Simulation summary

At the DFT (LDA) level, orthorhombic TiGeSi [Fdd2, No. 43] shows a density of states within about 0.2 eV of the Fermi energy of 0.372 states/eV per atom.
At the DFT-PBEsol level, NbRuCoAl [P4mm] (+1% uniaxial strain along [001]) shows a density of states within about 0.2 eV of the Fermi energy of 0.753 states/eV per atom, an average Fermi velocity of 2.827 10⁵ m/s, a total energy per atom referenced to zero strain of 1.132 meV/atom and a tension-positive uniaxial stress of 2.572 GPa.
According to DFT-PBEsol, orthorhombic CoCuSi2 [Pmn21, No. 31] has a density of states within about 0.2 eV of the Fermi energy of 0.397 states/eV per atom.
At the PBE+D3(BJ) level, tetragonal RbHg4As3 [P4/mmm, No. 123] shows a density of states within about 0.2 eV of the Fermi energy of 0.374 states/eV per atom.
According to rev-vdW-DF2, trigonal SnNbSe2Te2 [P3m1, No. 156] has a density of states within about 0.2 eV of the Fermi energy of 0.815 states/eV per atom.
At the MS2 level, Ti3MoN2 [Imm2] (+0.75% uniaxial strain along [010]) shows a density of states within about 0.2 eV of the Fermi energy of 0.709 states/eV per atom.
According to DFT-r2SCAN, cubic Ti2MoPt [Fm-3m, No. 225] has a density of states within about 0.2 eV of the Fermi energy of 0.306 states/eV per atom and an average Fermi velocity of 3.529 10⁵ m/s.
According to DFT-PBEsol, orthorhombic CdSbSnBr [Pmmn, No. 59] has a density of states within about 0.2 eV of the Fermi energy of 0.266 states/eV per atom.
At the PBE+D3(BJ) level, rhombohedral InGaAsSb [R3m, No. 160] (-1.5% biaxial strain in the (0001) plane) shows a density of states within about 0.2 eV of the Fermi energy of 0.109 states/eV per atom.
At the DFT-PBE level, tetragonal HfTaC2 [P-4m2, No. 115] (-2% biaxial strain in the (100) plane) shows a density of states within about 0.2 eV of the Fermi energy of 0.327 states/eV per atom and an average Fermi velocity of 6.024 10⁵ m/s.
At the DFT-PBE level, Cd3Se2Te [P-3m1] shows a density of states within about 0.2 eV of the Fermi energy of 0.234 states/eV per atom, a G_Hill of 23.48 GPa, a Young's modulus (Voigt–Reuss–Hill average) of 61.74 GPa, an elastic stiffness coefficient c11 of 84.05 GPa, an elastic stiffness coefficient c12 of 41.42 GPa and an elastic stiffness coefficient c13 of 40.90 GPa.
According to DFT-PBEsol, trigonal TaNbC2 [P3m1, No. 156] (on the lattice of TaNbN2) has a density of states within about 0.2 eV of the Fermi energy of 0.674 states/eV per atom.
At the DFT (LDA) level, MnCo2 [P-3m1] (at 5 GPa) shows a density of states within about 0.2 eV of the Fermi energy of 1.462 states/eV per atom and an average Fermi velocity of 3.010 10⁵ m/s.
According to LAK, rhombohedral Hf2CSi [R-3m, No. 166] has a density of states within about 0.2 eV of the Fermi energy of 0.338 states/eV per atom and an average Fermi velocity of 6.306 10⁵ m/s.
According to DFT (LDA), trigonal Y3Si2Br [P-3m1, No. 164] (on the lattice of Y3Si2I) has a density of states within about 0.2 eV of the Fermi energy of 0.333 states/eV per atom.
According to DFT-PBEsol, trigonal TiOsAs [P31m, No. 157] (remark: doubtful: the cell's symmetry or starting geometry may have kept it from a lower structure) has a density of states within about 0.2 eV of the Fermi energy of 0.736 states/eV per atom.
At the WC level, BaPd2PAs [P4mm] (+4.5% shear strain between [001] and [100]) shows a density of states within about 0.2 eV of the Fermi energy of 0.387 states/eV per atom.
According to DFT-PBE, Mo3CrN4 [P-6m2] (-1.6% biaxial strain in the (0001) plane) has a density of states within about 0.2 eV of the Fermi energy of 0.527 states/eV per atom, a total energy per atom referenced to zero strain of 11.24 meV/atom and a mean in-plane normal stress in the tension-positive convention of -11.94 GPa.
According to DFT-PBE, monoclinic CoCrSi2 [P21, No. 4] (+6.75% shear strain between [001] and [010]) has a density of states within about 0.2 eV of the Fermi energy of 0.729 states/eV per atom, a spin polarization near EF of -9.65 %, a highest spin magnetic moment among all atomic sites of 0.453 Bohr magnetons, a total energy per atom referenced to zero strain of 17.68 meV/atom and a shear stress τ of 7.138 GPa.
At the DFT-PBEsol level, cubic Nb [Im-3m, No. 229] (at 2 GPa) shows a density of states within about 0.2 eV of the Fermi energy of 1.447 states/eV per atom, an average Fermi velocity of 5.847 10⁵ m/s and a melting point of 2729 K. In experiments on Nb (Im-3m) at ambient pressure, the melting point is 2468 °C (annealed).
At the DFT-PBE level, rhombohedral VNbCSi [R3m, No. 160] (-0.5% biaxial strain in the (0001) plane) shows a density of states within about 0.2 eV of the Fermi energy of 0.924 states/eV per atom, an average Fermi velocity of 3.404 10⁵ m/s, a total energy per atom referenced to zero strain of 0.605 meV/atom and a mean in-plane normal stress in the tension-positive convention of -1.201 GPa.
At the SCAN level, cubic W [Im-3m, No. 229] shows a density of states within about 0.2 eV of the Fermi energy of 0.404 states/eV per atom and an average Fermi velocity of 8.775 10⁵ m/s.
According to GFN1-xTB (tight binding), a nanosheet of WPtS4 has a density of states within about 0.2 eV of the Fermi energy of 0.255 states/eV per atom.
According to DFT (LDA), tetragonal Mn2CdZnO4 [P4/mmm, No. 123] (on the lattice of Mg2CdZnO4) has a density of states within about 0.2 eV of the Fermi energy of 0.234 states/eV per atom, a spin polarization near EF of 47.24 % and a highest spin magnetic moment among all atomic sites of 4.244 Bohr magnetons.
According to DFT-PBE, orthorhombic SbAl2PAs2 [Imm2, No. 44] (remark: doubtful) has a density of states within about 0.2 eV of the Fermi energy of 0.147 states/eV per atom.
According to DFT-PBE, CoPdTe4 [P2/m] (-0.8% biaxial strain in the (001) plane) has a density of states within about 0.2 eV of the Fermi energy of 0.406 states/eV per atom.
According to DFT-r2SCAN, orthorhombic W2Mo [Fmmm, No. 69] has a density of states within about 0.2 eV of the Fermi energy of 0.459 states/eV per atom and an average Fermi velocity of 7.774 10⁵ m/s.
At the LDA+SOC level, alpha-Pt2Si (+1.2% biaxial strain in the (110) plane) shows a density of states within about 0.2 eV of the Fermi energy of 0.254 states/eV per atom and an average Fermi velocity of 9.764 10⁵ m/s.
At the WC level, cubic ZnCo2Ge [Fm-3m, No. 225] (on the lattice of FeCo2Ge) shows a density of states within about 0.2 eV of the Fermi energy of 0.655 states/eV per atom, an average Fermi velocity of 2.584 10⁵ m/s and a highest spin magnetic moment among all atomic sites of 0.000 Bohr magnetons.
According to DFT (LDA), tetragonal AgIn2 [I4/mmm, No. 139] (at 1.5 GPa) has a density of states within about 0.2 eV of the Fermi energy of 0.383 states/eV per atom and an average Fermi velocity of 12.15 10⁵ m/s.
According to PBEsol+D3, cubic Al [Fm-3m, No. 225] has a density of states within about 0.2 eV of the Fermi energy of 0.379 states/eV per atom, an average Fermi velocity of 14.86 10⁵ m/s, a G_Hill of 38.92 GPa, a Young's modulus (Voigt–Reuss–Hill average) of 101.7 GPa, an elastic stiffness coefficient c11 of 130.9 GPa and an elastic stiffness coefficient c12 of 65.54 GPa. Experimentally, it has a shear modulus of 25 GPa (approximate), a Young's modulus of 70 GPa (bulk), a C11 of 112 GPa (single crystal, 293 K) and a C12 of 60.41 GPa (single crystal, 298 K).
At the DFT (LDA) level, trigonal NiAl2 [P-3m1, No. 164] shows a density of states within about 0.2 eV of the Fermi energy of 0.392 states/eV per atom, a Drude plasma energy ħω_p averaged over directions of 6.472 eV, an intraband plasma energy for polarisation parallel to the basal plane of 6.422 eV, an intraband plasma energy for polarisation parallel to the c axis of 6.571 eV, a direction-averaged ρλ of 9.377 10⁻¹⁶ Ω m² and a resistivity–mean free path product in the basal plane of 9.824 10⁻¹⁶ Ω m².